DFT results

## Si-I, B-Au pair (BSi–AuSi), charge 0, spin 1, about C1 symmetry, nucleus: Si with 4 Si at 2.35 to 2.36 Å, 6.81 Å from the atom with the most spin
HSE06 results
remark: the ground state is unsure; the isotropic part lacks core polarization
²⁹Si isotropic hyperfine coupling constant: -9.75 MHz
axial component b of the ²⁹Si hyperfine tensor (A∥ = a + 2b): -2.05 MHz

## 4H-SiC, vacancy-N pair (VSi–NC), 4H polytype, charge -2, spin 1/2, on the hexagonal site of C and the quasi-cubic site of Si, about C1 symmetry, nucleus: Si with 4 C at 1.83 to 1.90 Å, 1.83 Å from the atom with the most spin, the lower in isotropic coupling's size of 2 such
r²SCAN on HSE06 geometries results
remark: the isotropic part lacks core polarization
²⁹Si isotropic hyperfine coupling constant: 30.8 MHz
axial component b of the ²⁹Si hyperfine tensor (A∥ = a + 2b): 0.82 MHz

## β-Si₃N₄, Ta interstitial (Taᵢ), charge 0, spin 1/2, about S6 symmetry, nucleus: Si with 4 N at 1.73 to 1.75 Å, 3.48 Å from the atom with the most spin, mean of 6 alike
r²SCAN on HSE06 geometries results
remark: the isotropic part lacks core polarization
²⁹Si isotropic hyperfine coupling constant: -1.05 MHz
axial component b of the ²⁹Si hyperfine tensor (A∥ = a + 2b): -0.35 MHz